Calculated properties

crystal  case  method  remark  transition level below conduction band (+1/-1) [eV]
F_O in low-density a-InGaZnO4 (5.53 g/cm³)  where the host O had bonds of 1.83, 1.98, 2.16 and 2.49 Å to Ga, Zn, In and Zn, respectively  r2SCAN  a learned potential made the glass; not checked against measurements; one site in one model; in a larger cell the conduction band may take its electrons  -0.69